Simulation summary

Within r²SCAN+D4, HgTe (space group P3221) (+2.4% shear strain between [11-20] and [0001]) is found to have a calculated band gap of 0.78 eV. Measurements on unstrained HgTe (zincblende, F-43m) find a band gap of 0.0 eV (298 K, zero-gap, direct).
orthorhombic intermetallic Ni₅Sn (space group Cmmm) was studied in DFT-HSE06, where its calculated band gap equals 0.00 eV.
Within DFT-HSE06, MAX-phase GaMo₂C (under uniaxial strain of -1% in the [11̄00] direction) is found to have a calculated band gap of 0.00 eV. In the lab, unstrained GaMo2C (MAX phase, P63/mmc) shows a band gap of 0 eV (a metal, no gap).
Within r²SCAN+rVV10+SOC, monoclinic thallium lead sulfide Tl₂Pb₂S₃ (space group C2/m) (+2% biaxial strain in (001), no Poisson relaxation) is found to have a calculated band gap of 0.51 eV.
Within DFT-HSE06, Cd2ZnS2Te (space group I-4m2) is found to have a calculated band gap of 1.45 eV.
TiRuRhAl (space group Imm2) was studied in DFT-HSE06, where its calculated band gap equals 0.48 eV.
orthorhombic HfZr₃CN₃ (space group Amm2) was studied in DFT-PBEsol, where its calculated band gap equals 0.00 eV.
CsKZnSiTe4 (space group I222) was studied in LDA+SOC, where its calculated band gap equals 0.80 eV.